Simulation summary

r2SCAN run on Rh5Be4Ge (C2/m) finished: volume = 11 Å³ per atom